First-principles data

* YSiTe3 (R-3), missing tellurium atom: r2SCAN+rVV10, against HSE06's band edges defect's donor level, below the conduction-band bottom 0.98 eV, defect's deepest level, from the nearer band edge 0.62 eV
* MgCdBe2S4 (I-4), P on S's site: r2SCAN, against HSE06's band edges defect's donor level, below the conduction-band bottom 2.99 eV, defect's acceptor level, above the valence-band top 1.61 eV, defect's deepest level, from the nearer band edge 1.61 eV, peak energy of the acceptor's emission 2.10 eV, defect's classical barrier to capture 2.33 eV